Calculated properties

| crystal | symmetry | theory | remark | E_f [eV per atom] |
|---|---|---|---|---|
| Zr3Mn2Pd | P4/mmm | MACE-MPA-0 (machine-learned potential) | - | -0.30 |
| MgHg2Zn3Te6 | Cm | DFT-PBEsol | - | -0.35 |
| Ni6CuAu | P2/m | N12 | - | 0.08 |
| Ti3Te4 | R-3m | hybrid DFT (HSE06) | doubtful: it includes the strain energy of another functional's geometry | -0.54 |
| WAl12 | Im-3 | SevenNet-l3i5 (machine-learned potential) | - | -0.11 |
| Rb2MnCl4 | I4/mmm | MACE-MPA-0 (machine-learned potential) | - | -1.74 |
| MgBeZn3Se5 | Imm2 | DFT (r2SCAN) | - | -0.96 |
| GaAl5P5As | P3m1 | MS2 | doubtful: it includes the strain energy of another functional's geometry | -0.68 |
| Chevrel-phase Mo3Te4 | - | WC | doubtful: it includes the strain energy of another functional's geometry | -0.26 |
| ReFe2Si3 | Cmmm | PET-OMat-S (machine-learned potential) | - | -0.13 |
| BaMo2O4 | Imma | hybrid DFT (HSE06) | doubtful: it includes the strain energy of another functional's geometry | -1.96 |
| HfZr3Pb2As2 | P-6m2 | DFT (LDA) | doubtful: it includes the strain energy of another functional's geometry | -0.71 |
| NbFe4Co | F-43m | PET-OMat-S (machine-learned potential) | - | -0.05 |
| SmYCo | Immm | DFT-PBEsol | doubtful | -0.03 |
| WRuCoAl9 | R3 | SOGGA | doubtful: it includes the strain energy of another functional's geometry | -0.23 |
| Sr2Y2O2S3 | C2/m | DFT (r2SCAN) | - | -2.89 |
| Ag5Cu3 | P4/mmm | DFT-PBEsol | - | 0.04 |
| BaTiSe3 | I4/mcm | MS-PBEl | doubtful: it includes the strain energy of another functional's geometry | -1.48 |
| SrNiGe2 | Cmcm | SevenNet-l3i5 (machine-learned potential) | - | -0.54 |
| Rb2Au2SeS5 | C2 | DFT (r2SCAN) | - | -0.56 |
| ZnHfO3 | R3c | RPA@r2SCAN | doubtful: it includes the strain energy of another functional's geometry | -2.90 |
| NbPd3Zn2 | P4/mmm | DFT (LDA) | doubtful: it includes the strain energy of another functional's geometry | -0.50 |
| ZrPt2S3Se3 | P3m1 | DFT (LDA) | doubtful: it includes the strain energy of another functional's geometry | -0.80 |
| Hf2ZrSe4Te2 | Cm | MACE-MPA-0 (machine-learned potential) | doubtful: it includes the strain energy of another functional's geometry | -1.18 |